First-principles data

| compound | symmetry | system | functional | remark | result |
|---|---|---|---|---|---|
| TiNi4 | I4/m | - | SevenNet-l3i5 (machine-learned potential) | - | Voigt–Reuss–Hill shear modulus 62.90 GPa; E_VRH 170.7 GPa; elastic constant C11 261.9 GPa; elastic constant C12 156.3 GPa; elastic constant C13 176.0 GPa; elastic constant C33 251.6 GPa |
| Ti4Co5Ag | P4/mmm | (110) surface, 6.3 Å film | HSE06 hybrid DFT | doubtful: it includes the strain energy of another functional's geometry | surface energy 2.02 J/m² |
| Sr2MgGa3Al4 | C222 | Ca substituting for Sr, 1 in 6 | r2SCAN meta-GGA | - | substitution energy E_sub 0.19 eV |
| MoIrAl | - | thin (001)-oriented layer, t_film ≈ 11 Å, surface ∥ parent {10-10}_hex, Ru replacing the outermost Al | DFT (PBEsol) | - | workfunction 4.99 eV |
| CdZn3Te4 | R3m | (11-20) surface, 6.5 Å film | r2SCAN meta-GGA | - | surface energy 0.30 J/m² |
| Ti2TaBi | P4/mmm | - | vdW-DF3-opt1 | - | N(E) within ~0.2 eV of EF 0.790 states/eV per atom; Fermi velocity averaged over the Fermi surface 3.229 10⁵ m/s |
| BeCd4Se5 | I-4 | - | PET-OMAD-S+D3(BJ) (machine-learned potential) | - | ΔEf -0.53 eV atom⁻¹ |
| YMn2Ge2 | I4/mmm | - | BEEF-vdW | - | calculated energy gap 0.00 eV |
| Ti2NAs | R3m | neutral vacant titanium site (Va_Ti) (site 1 of 2), 28-atom host supercell, chemical potentials taken from the elemental phases | r²SCAN+SOC | doubtful: it includes the strain energy of another functional's geometry | defect formation enthalpy ΔHf 3.81 eV |
| ScTaS4 | P2/m | two-dimensional crystal, layer number N = 1 | rev-vdW-DF2 | - | ionization potential 6.19 eV |
| ordered MgTe0.75S0.25 | Amm2 | - | SOGGA | - | calculated energy gap 1.58 eV |
| K2NaCrH6 | Fm-3m | - | r2SCAN meta-GGA | - | effective mass of electrons 0.73 m_0 |